Calculated properties

Compound  Space group  Case  Theory  Remark  Surface energy [J/m2]
La3B2N4(100) slab  Immm  film 5.4 angstroms in thickness  GGA-PBEsol  doubtful: the cells may differ in a second way, such as a distortion that only some of them made, so their differences needn't come from the stated change  1.44
GaZn2Ir3(010) slab  Cmmm  film 19.1 angstroms in thickness  LDA  doubtful: it includes the strain energy of another functional's geometry  2.63
Sn4Pt2Rh(10-11) slab  R-3m  film 7.2 angstroms in thickness  PET-OMAD-S (machine-learned potential)  -  0.83
Y2PTe(11-20) slab  R-3m  film 8.1 angstroms in thickness  LDA  doubtful: it includes the strain energy of another functional's geometry  1.33
Al4GaN2P3(100) slab  I-4m2  film 7.2 angstroms in thickness  HISS  doubtful: it includes the strain energy of another functional's geometry  0.93
VZrGe(001) slab  I4/mmm  film 7.2 angstroms in thickness  r²SCAN  -  1.75
epsilon-SnCu3(001) slab  Pmmn  film 14.3 angstroms in thickness  r2SCAN+SOC  -  0.89
BaRuIrGe2  I-4m2  (100) surface, 17.1 Å film  vdW-DF2  doubtful: it includes the strain energy of another functional's geometry  1.12
AlRu2Si(110) slab  P4/mmm  film 6.2 angstroms in thickness  MS-B86bl  doubtful: it includes the strain energy of another functional's geometry  2.35
Al3In2P4Sb(11-20) slab  R3m  film 4.1 angstroms in thickness  r²SCAN  -  0.59
CrTa3(110) slab  P4/mmm  film 4.5 angstroms in thickness  MS0  doubtful: it includes the strain energy of another functional's geometry  2.70
AlNi4Fe(100) slab  C2/m  film 15.2 angstroms in thickness  EAM (force field)  -  1.80
Au2YMg(10-10) slab  P63/mmc  film 8.0 angstroms in thickness  LDA  doubtful: it includes the strain energy of another functional's geometry  1.89
SnCs2Br4I2(100) slab  I4/mmm  film 15.9 angstroms in thickness  r2SCAN+SOC  doubtful: it includes the strain energy of another functional's geometry  0.09
PbCs2BrI3(010) slab  Immm  film 9.3 angstroms in thickness  GGA-PBEsol  -  0.10
Ag3MgCa2(10-10) slab  P-3m1  film 13.0 angstroms in thickness  r²SCAN  -  0.77
ZnSeF(100) slab  C2  film 10.2 angstroms in thickness  r2SCAN+D3(BJ)-ATM  doubtful: it includes the strain energy of another functional's geometry  0.40
Pb4SSe2Te(110) slab  P4/mmm  film 12.3 angstroms in thickness  HSE  -  0.05
PbSr2Ge2(100) slab  Cmmm  film 8.1 angstroms in thickness  MACE-MPA-0 (machine-learned potential)  -  0.59
Au4RhY5(110) slab  P4/mmm  film 10.0 angstroms in thickness  GGA-PBEsol  -  1.09
scandium niobate (ScNbO4)  C2/c  (110) surface plane, film 9.0 angstroms in thickness  HSEsol  doubtful: it includes the strain energy of another functional's geometry  1.04
Ga4AlAs5  Cm  (010) surface, 4.0 Å film  r²SCAN  -  0.59
RaAs2O6(10-11) slab  P-31m  film 13.9 angstroms in thickness  HISS  doubtful: it includes the strain energy of another functional's geometry  0.51
Hf3RuZn2  P4/mmm  (110) surface, 6.9 Å film  r2SCAN+SOC  doubtful: it includes the strain energy of another functional's geometry  1.97